gas-phase reaction Mo(N(CH3)2)4 + SiH3NHSiH3 → Mo(N(SiH3)2)(N(CH3)2)3 + HN(CH3)2, second reactant: a molecular model of an imide bridge; surface modeled: silicon nitride by transition-state theory with Eckart tunneling on ωB97M-V//ωB97X-D3(BJ) (remark: not checked against measurements) => log10 of the rate constant in cm³ molecule⁻¹ s⁻¹ (100 °C, high-pressure limit) -22.3, log10 of the rate constant in cm³ molecule⁻¹ s⁻¹ (200 °C, high-pressure limit) -21.0, log10 of the rate constant in cm³ molecule⁻¹ s⁻¹ (300 °C, high-pressure limit) -20.1, log10 of the rate constant in cm³ molecule⁻¹ s⁻¹ (400 °C, high-pressure limit) -19.4
product complex for Si(OCH$_{3}$)$_{3}$(CH$_{2}$CH$_{2}$CH$_{3}$) + HOSiH$_{2}$OSiH$_{2}$OH → Si(OCH$_{3}$)$_{2}$(CH$_{2}$CH$_{2}$CH$_{3}$)(OSiH$_{2}$OSiH$_{2}$OH) + CH$_{3}$OH in the gas phase, singlet; second reactant: a molecular model of a pair of neighbouring silanols; surface modeled: silica by ωB97X-D3(BJ) => Si-O distance (bond that the reaction breaks) 3.78 Å, Si-O Mayer bond order (bond that the reaction breaks) 0.00, H-O distance (bond that the reaction breaks) 2.82 Å, H-O Mayer bond order (bond that the reaction breaks) 0.00, Si-O distance (bond that the reaction forms) 1.63 Å, Si-O Mayer bond order (bond that the reaction forms) 1.16
Si-doped rutile TiO$_{2}$ (1 Si replacing Ti in 8 formula units), (110) film clamped to the lattice of RuO2, space group P1, the ideal rutile cell's axes a ≤ b, single domain at 0 K and fixed strain by LDA (remark: the same calculation in r2SCAN+rVV10 missed its lab check; for one orientation of the dopants; seems to include a switch that may be irreversible; the cell is polar, so this may be a frozen ferroelectric's response; r2SCAN+rVV10 missed a lab check of how strain shifts anatase's soft mode; undoped rutile TiO2 comes out much too soft) => polarization induced by 1 MV/cm (normal to the film, in the softer sense) 13.35 μC/cm², energy density stored at 1 MV/cm (normal to the film, in the softer sense) 6.13 J/cm³
monoclinic HfO$_{2}$ [P2$_{1}$/c, No. 14], C–Ti defect pair (C$_{O}$–Ti$_{Hf}$), charge +4, at a 3-fold site of O, C1 symmetry, local vibrational mode: the 3rd highest of 3 by r2SCAN (remark: its lab check passed, but had no case like this; may lie within the host's longitudinal optical band) => harmonic wavenumber 837 cm-1, harmonic wavenumber (¹³C in place of ¹²C at the defect's C) 833 cm-1
aqueous species Al(H$_{2}$P$_{2}$O$_{7}$)(H$_{2}$O)$_{5}$⁺, octahedral, singlet, ligand bound by 1 phosphoryl O, protonated at phosphoryl O ×2; ligand, in any protonation state: pyrophosphate by B3LYP-D4/C-PCM with 12 explicit outer waters => mean bond length from Al to the ligand's phosphoryl O 1.845 Å, mean bond length from Al to water 1.916 Å, number of hydrogen bonds donated to the outer waters 9, number of hydrogen bonds accepted from the outer waters 4
amorphous phase of In-Ga-Zn-O with 1:1:2 cation stoichiometry, O atom (bonded to 1 In, 1 Ga and 2 Zn; 3.04 Å from the defect) at an O vacancy (charge 0; the missing O was bonded to 1 Ga and 2 Zn; nearest metals Ga at 1.5 Å, Zn at 1.6 Å, Zn at 1.7 Å, Zn at 3.2 Å and Ga at 3.3 Å) by r2SCAN (remark: such values missed their lab check; a learned potential made the glass) => quadrupole coupling C_Q of ¹⁷O 3.07 MHz, field-gradient asymmetry η 0.62
loss of F⁺ from gas-phase (CF$_{3}$)$_{2}$CHOH⁺ leaving neutral CF$_{3}$CH(CF$_{2}$)OH, parent molecule: hexafluoroisopropanol by ωB97M-V//ωB97X-D3(BJ) (remark: not checked against measurements) => dissociation energy at 0 K 11.46 eV
transition state (TS) for gas-phase formation of W(OSi(OSiH$_{3}$)$_{3}$)Cl$_{4}$ and HCl from WCl$_{5}$ and Si(OH)(OSiH$_{3}$)$_{3}$, doublet path; second reactant: a molecular model of a lone silanol; surface modeled: silica by ωB97X-D3(BJ) => W-Cl distance (breaking bond) 2.60 Å, W-Cl Mayer bond order (breaking bond) 0.52, H-O distance (breaking bond) 1.29 Å, H-O Mayer bond order (breaking bond) 0.30, W-O distance (forming bond) 1.97 Å, W-O Mayer bond order (forming bond) 0.76